According to DFT-LDA, VFe2Al (space group Fm-3m) (-1.5% uniaxial strain along [001]) has a volume of 11 A^3/atom.
According to r2SCAN+D4, InBSb₂ (space group R3m) (remark: doubtful: it includes the strain energy of another functional's geometry) has a formation energy from the elements of 0.4 eV atom⁻¹.
At the GGA-PBE level, NbWMoNi (space group F4̄3m) shows a density of 11.72 g/cc, a mean nearest-neighbour distance of 2.708 Å, a lattice parameter a of 6.253 Å and a ⟨d⟩ from the Nb site to its 8 NNs of 2.708 Å.
At the GGA-PBE level, ScHf₃ (space group P6₃/mmc) (under uniaxial strain of -0.8% in the [0001] direction) shows an average lateral strain of 0.196 %.
At the GGA-PBEsol level, Sr₂HfPbO₆ (space group P4/m) shows a density of 7.760 g/cc, a mean nearest-neighbour distance of 2.179 Å, a lattice parameter a of 5.774 Å, a cell parameter along the c axis of 4.216 Å and a ⟨d⟩ from the Pb site to its 6 NNs of 2.140 Å.
According to WC, Hg₂ZnSe₂Te (space group Immm) has a volume of 23 A^3/atom.
At the GGA-PBEsol level, MgBi (space group P6̄m2) ((0001) in-plane biaxial strain of -1%) shows a lattice parameter a of 3.610 Å, a cell parameter along the c axis of 4.689 Å, a density of 7.318 g/cc, a mean nearest-neighbour distance of 3.137 Å, a minimum first-shell distance around Bi of 3.137 Å and a distance from bismuth to the furthest atom in its first coordination sphere of 3.137 Å.
At the GGA-PBE level, LaF₃ (space group Pnma) (under uniaxial strain of +1% in the [100] direction) shows an E(ε) − E(0) of 0.424 meV/atom and a tension-positive uniaxial stress of 0.908 GPa.
According to GGA-PBEsol, Ga₂AlAs₃ (space group Imm2) ((001) in-plane biaxial strain of -0.8%) has a frequency of the lowest Γ-point optical mode (negative values denote imaginary frequencies) of 72.98 cm⁻¹.
At the DFT-LDA level, C (space group Fd-3m) (at 4 GPa) shows an average electron effective mass of 0.40 m₀. Experiment gives C (diamond, Fd-3m) at ambient pressure an electron mass of 0.386 m_e (single crystal, conductivity, time-resolved cyclotron resonance).
According to r²SCAN, Ga₃BP₄ (space group R3m) has a m_h* (harmonic average over directions) of 0.241 m₀.
At the GGA-PBEsol level, ordered InP₀.₅As₀.₅ (space group P4̄m2) shows a second-order elastic constant C44 of 37.79 GPa, a polycrystalline Poisson's ratio ν (Hill average) of 0.296, a hardness (Vickers, empirical estimate) of 4.293 GPa, a polycrystalline longitudinal elastic wave velocity v_l of 4.342 km s⁻¹, a transverse acoustic velocity v_T in polycrystalline form of 2.336 km s⁻¹ and a Debye temperature Θ_D from the average sound velocity of 259.7 K.